| Formula | Symmetry | Functional | Average volume per atom [Å³ per atom] |
|---|---|---|---|
| Al2ZnZr | P4/mmm | r2SCAN | 16.7 |